{"compound": "TaNb", "space_group": "Cmmm", "system": "(110) surface", "method": "r2SCAN", "surface energy [J/m2]": 2.72}
{"compound": "trigonal Ge3SiO8", "space_group": "P3221", "method": "DD-r2SCANH with spin-orbit coupling", "theoretical band gap [eV]": 8.10}
{"compound": "NiTiF6", "space_group": "R-3", "method": "HSE06", "remark": "relaxed again to a volume 11% larger than its try's", "highest vibration at Γ, without the longitudinal shift, in HSE06 [cm⁻¹]": 683, "scattering efficiency of the strongest Raman line above 50 cm⁻¹ in HSE06 [10⁻⁹ per cm and steradian]": 81.1, "scattering efficiency of all the Raman lines above 50 cm⁻¹, longitudinal ones aside, in HSE06 [10⁻⁹ per cm and steradian]": 116.2, "share of the strongest Raman line in the spectrum's area, in HSE06 [%]": 70, "frequency of the strongest Raman line in HSE06 [cm⁻¹]": 683}
{"compound": "trigonal K2NaCl3", "space_group": "P-3m1", "method": "HSE06", "volume [Å³/atom]": 28.6}
{"compound": "monoclinic Sc5O6", "space_group": "C2/m", "method": "r2SCAN", "bulk modulus [GPa]": 166}
{"compound": "orthorhombic MgSnN2", "space_group": "Pna21", "system": "(010) slab", "method": "r2SCAN", "surface energy [J/m2]": 1.76}
{"compound": "rhombohedral Ta2Fe3Ge", "space_group": "R-3m", "system": "(02-21) slab", "method": "r2SCAN", "surface energy [J/m2]": 2.66}
{"compound": "Ca2AgO3", "space_group": "C2/m", "method": "r2SCAN", "density [g/cm³]": 4.85, "energy above competing phases [meV/atom]": 39, "cohesive energy [eV/atom]": 4.78}
{"compound": "monoclinic ZrTe2O8", "space_group": "C2/c", "method": "r2SCAN", "electrons' distance to the next band at their edge [eV]": 1.53, "holes' least distance to the next band, among the states near their edge [eV]": 0.00, "hole mass in the lightest direction [mₑ]": 1.26, "hole mass in the heaviest direction [mₑ]": 10.7, "distance from the holes' edge to the other spin's [eV]": 0.00, "holes' distance to the next band at their edge [eV]": 0.11}
{"compound": "LiZn3Ga", "space_group": "P21/m", "system": "(10-1) surface", "method": "r2SCAN", "surface energy [J/m2]": 0.61}
{"compound": "trigonal MgZn7O8", "space_group": "P3m1", "method": "r2SCAN", "electronic permittivity": 4.04}
{"compound": "rynersonite (CaTa2O6)", "system": "(101) slab", "method": "r2SCAN", "surface energy [J/m2]": 1.11}
{"compound": "orthorhombic SrMgPt", "space_group": "Pnma", "method": "G0W0@r2SCAN", "lifetime of electrons at 2 eV by G0W0 [fs]": 4.5, "inelastic mean free path of electrons at 2 eV by G0W0 [nm]": 1.6, "inelastic mean free path of electrons at 5 eV by G0W0 [nm]": 0.5, "lifetime of holes at 2 eV by G0W0 [fs]": 9.4, "inelastic mean free path of holes at 2 eV by G0W0 [nm]": 2.3}
{"compound": "Ta3Se", "space_group": "P4/nmm", "system": "wavelength: 633, thickness: 10", "method": "r2SCAN", "least plasma energy over polarisations [eV]": 1.80, "ratio of the second-greatest to the greatest of the three principal plasma energies": 1, "reflectance at 633 nm [%]": 53, "plasmonic quality −ε1/ε2 at 633 nm": 0.13, "lightness L*": 74, "redness a*": 2}
{"compound": "monoclinic AgFeMo2O8", "space_group": "P2/c", "system": "(210) slab", "method": "r2SCAN+U", "surface energy [J/m2]": 0.53}
{"compound": "tetragonal LiNiNbO4", "space_group": "P4322", "system": "(110) slab", "method": "r2SCAN+U", "surface energy [J/m2]": 0.72}
{"compound": "orthorhombic SrLu2O4", "space_group": "Pnma", "method": "HSE06", "lattice thermal conductivity along a at 300 K by the Boltzmann equation in HSE06 [W/(m K)]": 3.58, "lattice thermal conductivity along b at 300 K by the Boltzmann equation in HSE06 [W/(m K)]": 9.13, "lattice thermal conductivity along c at 300 K by the Boltzmann equation in HSE06 [W/(m K)]": 3.36, "free path beyond which half of the heat is carried at 300 K by the Boltzmann equation in HSE06 [nm]": 28.8, "mean lattice thermal conductivity with one isotope of each element at 300 K by the Boltzmann equation in HSE06 [W/(m K)]": 5.37, "share of the heat-carrying phonons' scattering that is by four-phonon collisions at 300 K by the Boltzmann equation in HSE06 [%]": 6.7}
{"compound": "Rh2O3(II)-type Fe2O3", "method": "r2SCAN+U, with HSE06's ε∞", "highest vibration at Γ, with the longitudinal shift [cm⁻¹]": 670, "largest principal refractive index": 2.60}
{"compound": "hexagonal Pu2Ga3Al", "space_group": "P63/mmc", "method": "r2SCAN", "bulk modulus [GPa]": 81}
{"compound": "orthorhombic Na2Sr3Pd", "space_group": "Cmmm", "method": "isotropic Eliashberg theory in r2SCAN", "superconducting temperature by isotropic Eliashberg theory [K]": 0.0}
{"compound": "CaNiAs2O7", "space_group": "P21/c", "method": "r2SCAN+U", "theoretical least direct gap [eV]": 3.70}
{"compound": "rhombohedral Mg2Pd3In3", "space_group": "R-3m", "method": "r2SCAN", "bulk modulus [GPa]": 90}
{"compound": "La2Zn2O5", "space_group": "Pnma", "system": "gap: HSE06, wavelength: 589, thickness: 500", "method": "r2SCAN with independent particles and HSE06's gap, at long wavelengths", "long-wave refractive index by independent particles": 2.02, "long-wave birefringence by independent particles": 0.033}
{"compound": "cubic Ti7TaN8", "space_group": "Fm-3m", "method": "the Boltzmann equation for a metal (on r2SCAN's electron-phonon coupling, with PBEsol's spin-orbit correction)", "mean free path of electrons at 300 K in r2SCAN, with any correction for spin-orbit coupling [nm]": 2.9, "phonon-limited resistivity at 300 K [μΩ cm]": 21.50, "resistivity at 300 K of a square wire 8 nm wide in r2SCAN, with any correction for spin-orbit coupling [μΩ cm]": 26.0, "Drude lifetime of the electrons at 300 K in r2SCAN, with any correction for spin-orbit coupling [fs]": 3.8, "ratio of the highest to the lowest resistivity by direction in r2SCAN, with any correction for spin-orbit coupling": 1.00, "phonon-limited resistivity at 300 K along the best direction in r2SCAN, with any correction for spin-orbit coupling [μΩ cm]": 21.50}